Calculated properties

TiHfZr7 in P-6m2, no. 187 | AM05 | DOS within ~0.4 eV of EF: 1.043 states/eV per atom | mixing enthalpy with respect to P6/mmm TiZr8 and P6/mmm TiHf8: -14.93 meV per atom
V11Cr in Cmmm, no. 65, (010) face, t_film = 12.5 Å | SOGGA | work function: 4.8 eV
CuSO3 in C2/m, no. 12, Se-for-O substitution (2-fold site), substituted fraction x = 1/18 | r²SCAN+D4 | total magnetic moment per cell: 0.000 μB | highest spin magnetic moment among all atomic sites: 0.624 μB
SrNiRuGe2 in F222 | SOGGA | DOS within ~0.4 eV of EF: 0.453 states/eV per atom
Hf3S3Se2Te in P3m1, Cl substituting for Te, 1 in 4 | r²SCAN+D3(BJ) | cell length a: 3.701 Å | cell length c: 18.45 Å | ⟨dNN⟩ (dopant site, 3-fold coordination): 2.643 Å | relative change in volume per atom: -1.173 %
Zr3C2Sn in P63/mmc, no. 194, Sc-for-Zr substitution (3-fold site), substituted fraction x = 1/18 | r²SCAN+SOC (remark: doubtful) | energy of substitution: 0.0 eV
La8Ru3Pt2 in P-1, no. 2, neutral antisite Pt on the Ru sublattice (6-fold site), 26 atoms per supercell | HSE06 | DOS within ~0.4 eV of EF: 0.578 states/eV per atom
Ca2Ru3CoB4 in P-4m2, no. 115, C-for-B substitution (next to 4 Ru), substituted fraction x = 1/16 | r2SCAN | cell length a: 3.884 Å | cell length c: 9.791 Å | ⟨dNN⟩ (dopant site, 4-fold coordination): 1.988 Å | relative change in volume per atom: -0.404 %
Y3Ag4InS8 in C2/m, no. 12, Hg-for-Ag substitution (site 1 of 3), substituted fraction x = 1/8 | PBEsol | cell length a: 13.83 Å | b: 7.997 Å | cell length c: 8.767 Å | ⟨dNN⟩ (dopant site, 2-fold coordination): 2.376 Å | relative change in volume per atom: 0.714 %
In2Ga4As5Sb in Pm, no. 6 | HSE06 | theoretical energy separation between the highest filled and lowest empty states: 0.099 eV
LuCoH3 in Cmcm, no. 63 | r²SCAN+rVV10 | theoretical band gap: 0.0 eV
D03-ordered triiron aluminide, Sb-for-Al substitution, substituted fraction x = 1/8 | r2SCAN | energy of substitution: 1.2 eV
CsRbInBiI6 in R3, no. 146 | HSE06 | formation energy per atom: -1.1 eV atom⁻¹
Mo2V2S5Te3 in P3m1, no. 156, Bi-for-Te substitution (site 1 of 3), substituted fraction x = 1/9 | r2SCAN (remark: doubtful: it includes the strain energy of another functional's geometry) | energy of substitution: 1.1 eV
WMo3Se5Te3 in Pm, no. 6, neutral antisite W on the Te sublattice (site 3 of 3), vs. pure elements, 24 atoms/cell | PET-OMat-S (machine-learned potential) (remark: doubtful: it includes the strain energy of another functional's geometry) | formation enthalpy: 4.4 eV
LaIrAuAl5 in Imm2, (100) surface, 10.3 Å film | r2SCAN | mean NN distance: 2.560 Å | separation of the film's two opposite outermost atomic planes: 8.425 Å | shortest interatomic distance: 2.374 Å